crystal	symmetry	system	method	remark	result	measured
Tc₆C₂N	P6̄2m, hexagonal	rich: C	r²SCAN	-	surface energy of the most stable facet and termination in the C-rich limit 1.90 J m⁻²	-
Mo₈IrIn₁₅O₄₈	Cmm2, orthorhombic	-	r²SCANh	-	ρ_calc 6.59 g/cm³	-
Cu2MgTiO4	C2/m	-	HSE	-	theoretical smallest valence-to-conduction band separation at the same k-point 2.27 eV; ρ_calc 4.80 g/cm³; energy relative to the most stable decomposition products 16 meV atom⁻¹	-
Mo₃InCuO₈	P6₃mc, hexagonal	-	r²SCAN	-	magnetization M 0.00 μB/atom	-
Mn₉Ge	P4/m, tetragonal	(1 0 0) surface, slab: large	RPBE	relaxed again to a volume 10% smaller than its try's	RPBE ΔE_ads(*H) -0.47 eV; RPBE ΔE_ads(*N) -1.57 eV; hydrogen adsorption energy minus nitrogen adsorption energy calculated with the RPBE functional 1.09 eV	-
InAuO₂	R3̄m, rhombohedral	(011̄2) surface	r²SCAN+rVV10	-	specific surface energy 0.98 J m⁻²	-
Ir₃ThRbGe₃	P4/nmm, tetragonal	-	r²SCAN+rVV10	-	K0 35 GPa	-
Hg2PdSb2F18	P-3	-	r²SCAN+rVV10	-	K0 28 GPa	-
Rb2La2Ti3O10	I4/mmm	-	r²SCAN+U+rVV10	-	ΔHf -3.33 eV per atom	-
SnCoHo	Pnma, orthorhombic	(1 0 1) surface	r²SCAN	on (101), nearest to Co	final-state energy for CH₄ dissociation onto adjacent sites (r2SCAN) -0.18 eV	-
Ni₂TiZr₂	Pnnm, orthorhombic	(1 0 0) surface, non-spin-polarized	r²SCAN	-	work function 3.89 eV	-
AlP	Pm3̄n, cubic	-	r²SCAN	-	ΔHf -0.54 eV per atom	AlP (F-43m): formation enthalpy = -39.8 kcal/mol, or -0.863 eV/atom (298 K)